Rb2KYF6 (P21/c) was studied in GW (G₀W₀@r2SCAN), where its computed maximum bandgap in the neighbourhood of the Fermi energy equals 10.22 eV and its computed gap between the highest occupied and lowest unoccupied levels equals 10.22 eV.